DFT results

Q: What does DFT (PBEsol) give for orthorhombic InNi2Lu2 (space group Cmmm) (with the a axis shorter than b) (remark: not checked against measurements)?
A: The areal ballistic conductance for transport normal to the (111) plane is 0.680 ×10¹⁵ S/m² and the orientation-averaged ballistic conductance per unit area is 0.573 ×10¹⁵ S/m².